{"formula": "Pd4GaAl3", "sg": "R-3m", "xc": "r2SCAN", "reflectance (450 nm) [%]": 30, "reflectance (550 nm) [%]": 33, "reflectance (633 nm) [%]": 84, "reflectance (650 nm) [%]": 88}
{"formula": "CaPd4Ga8", "sg": "I4/mmm", "xc": "r2SCAN", "reflectance (450 nm) [%]": 61, "reflectance (550 nm) [%]": 61, "reflectance (633 nm) [%]": 62, "reflectance (650 nm) [%]": 61}
{"formula": "HfCuAu", "sg": "I4mm", "xc": "r2SCAN", "reflectance (450 nm) [%]": 50, "reflectance (550 nm) [%]": 51, "reflectance (633 nm) [%]": 47, "reflectance (650 nm) [%]": 47}
{"formula": "Ca2MgRh2", "sg": "P4/mbm", "xc": "r2SCAN", "reflectance (450 nm) [%]": 52, "reflectance (550 nm) [%]": 52, "reflectance (633 nm) [%]": 52, "reflectance (650 nm) [%]": 51}
{"formula": "Sr2AgAuP2", "sg": "P-6m2", "xc": "r2SCAN", "reflectance (450 nm) [%]": 46, "reflectance (550 nm) [%]": 45, "reflectance (633 nm) [%]": 36, "reflectance (650 nm) [%]": 36}
{"formula": "SrAu2Zn", "sg": "R-3m", "xc": "r2SCAN", "reflectance (450 nm) [%]": 59, "reflectance (550 nm) [%]": 65, "reflectance (633 nm) [%]": 70, "reflectance (650 nm) [%]": 71}
{"formula": "MgNbCoIr", "sg": "F-43m", "xc": "r2SCAN", "reflectance (450 nm) [%]": 58, "reflectance (550 nm) [%]": 52, "reflectance (633 nm) [%]": 51, "reflectance (650 nm) [%]": 51}
{"formula": "ordered NiRhGe0.5Si0.5", "sg": "Pmc2_1", "xc": "r2SCAN", "reflectance (450 nm) [%]": 46, "reflectance (550 nm) [%]": 48, "reflectance (633 nm) [%]": 53, "reflectance (650 nm) [%]": 53}